[WC] CsMnC3N3 (Fm-3m), -2.25% uniaxial strain along [111], other dimensions held: net spin moment = 0.12 Bohr magnetons per atom
[LDA] monoclinic C6H2Cl4 (P2_1/c, No. 14): theoretical electronic band gap = 3.49 eV
[r²SCAN] tetragonal Ti-Fe-Ir-Pt compound Ti8Fe6IrPt (I4/mmm, No. 139), (110) in-plane biaxial strain of -1%: lattice parameter a = 4.149 angstrom, lattice constant c = 24.47 angstrom, mass per unit volume = 8.714 g/cm³, ⟨d_NN⟩ = 2.547 angstrom, shortest center-to-vertex distance in the Fe coordination polyhedron = 2.517 angstrom, maximum first-shell bond length around iron = 2.563 angstrom
[SevenNet-0 (machine-learned potential)] matlockite-type GdOCl, -3% [001] uniaxial strain: strain energy = 1.561 meV/atom, applied uniaxial stress (σ > 0 for tension) = -0.968 GPa
[HSE12s] tetragonal Zr-Pt-Co compound ZrPt5Co2 (I4/mmm, No. 139), AFM stacking of FM (100) layers (remark: doubtful: it includes the strain energy of another functional's geometry): energy relative to the ferromagnetically initialized state = 15.41 meV per Co atom
[r²SCAN] trigonal Hg2Cd2SeTe3 (P3m1, No. 156): cell volume per atom = 34.0 Å³/atom
[HISS] trigonal Ag-Au-Cu-In compound AgAuCu3In (P-3m1, No. 164), P-3m1 atomic arrangement with 100% mixed pairs: theoretical electronic band gap = 0.00 eV
[r²SCAN] tetragonal indium gallium antimonide (In7GaSb8) (P-4m2, No. 115), +1.6% strain along [110], no Poisson relaxation: strain energy = 1.576 meV/atom, applied uniaxial stress (σ > 0 for tension) = 0.975 GPa
[rev-vdW-DF2] SnGeSe2 (Pm), -0.75% uniaxial strain along [010] (remark: doubtful): electron effective mass m* = 0.25 m_0
[r²SCAN] monoclinic Hf-Rh-Co-Ir compound Hf3RhCo4Ir4 (P2/m, No. 10): mass per unit volume = 15.57 g/cm³, ⟨d_NN⟩ = 2.678 angstrom, lattice parameter a = 5.463 angstrom, cell length b = 3.882 angstrom, lattice constant c = 8.671 angstrom, interaxial angle β in the conventional cell = 107.7 °
[PET-OMat-S (machine-learned potential)] tetragonal Sr-Pd-Al compound SrPdAl3 (I4mm, No. 107): cell volume per atom = 21.2 Å³/atom
[PBEsol] cubic barium lead titanium oxide (Ba2PbTiO6) (Fm-3m, No. 225), (001) in-plane biaxial strain of +2%: lowest optical phonon frequency at Γ (imaginary shown as negative) = -57.33 cm^-1, ε_∞ (isotropic average) = 6.255, isotropically averaged refractive index n(λ → ∞) = 2.501
[PBEsol] monoclinic Y-Ru-Zn compound Y3Ru2Zn4 (C2/m, No. 12): formation energy from the elements = -0.30 eV/atom
[HSE06] orthorhombic potassium thallium gold iodide (KTlAu2I4) (I222, No. 23), (010) in-plane biaxial strain of -1.2%: lattice parameter a = 8.454 angstrom, cell length b = 8.727 angstrom, lattice constant c = 8.951 angstrom, mass per unit volume = 5.758 g/cm³, ⟨d_NN⟩ = 2.828 angstrom, shortest center-to-vertex distance in the Tl coordination polyhedron = 3.540 angstrom
[PBEsol+D3(BJ)] rhombohedral CdZnSeTe (R3m, No. 160): cell volume per atom = 27.0 Å³/atom
[r²SCAN] rhombohedral yttrium scandium oxide (Y3ScO6) (R-3, No. 148), (10-10) in-plane biaxial strain of +0.75%: cell volume per atom = 14.3 Å³/atom